According to HSE06-D3(BJ)//r²SCAN+rVV10, the etch step (*O)(*Si)(*SiH)SiF + HF(g) → (*Si)(*SiH)SiF2···*OH (HF adding across the Si-O back bond; O inserted in one of its back bonds) on Si(100)(2×1) with two H atoms per dimer (one on each Si) (simulation cell of 1.18 nm²) (remark: not checked against measurements) has a pre-reaction adsorption energy (negative = favorable) of -0.36 eV, a ΔE (separated reactants → product) of 0.51 eV and a reaction energy from separated reactants to product at the most favorable site found of 0.23 eV.